Computed values

crystal	symmetry	theory	remark	magnetic moment [μB/atom]
Ag5InLi2	I4/mmm	r²SCAN	-	0.00
I4PbSn	Pmm2	rev-vdW-DF2	-	0.00
Ca2Cu	Pnma	r2SCAN+rVV10	-	0.00
CaCrF6	R-3	r2SCAN+U	the magnetic order is undecided	0.25
NbOI2	Pmn21	r2SCAN+D4	-	0.00
HfPtRhSc	F-43m	GGA-PBEsol	-	0.00
O4PSc	I41/a	r²SCAN	-	0.00
BrCsF4	I4/mcm	HSE	-	0.00
SrAgPb	P63/mmc	r2SCAN+rVV10	-	0.00
CuLi3	P63/mmc	r²SCAN	-	0.00
As3In2KLi2	P-4m2	r²SCAN	-	0.00
Ba3P3Pd2Zn	P-62m	r²SCAN	-	0.00
BeF4Mg	I-4	r²SCAN	-	0.00
PbFCl-type CaClH	-	rev-vdW-DF2	-	0.00
Bi2Te3	P-3m1	r2SCAN+rVV10	-	0.00
Cd3Li4P4Zn	I-42m	r²SCAN	-	0.00